Simulation summary

| formula | space group | system | theory | lattice constant a [Å] | lattice constant c [Å] | mean distance from the doped site to its 4 nearest neighbours [Å] | change in volume per atom [%] |
|---|---|---|---|---|---|---|---|
| chalcopyrite AgInS2 | I-42d | substitutional Pt on the Ag site (Pt_Ag), 1 out of 8 | r2SCAN meta-GGA | 5.929 | 11.07 | 2.402 | -1.086 |